Computed values

When an orthorhombic Al4TaTi(010) slab (Amm2) (7.8 Å film) is calculated with DFT (PBE), the work function is 4.06 eV.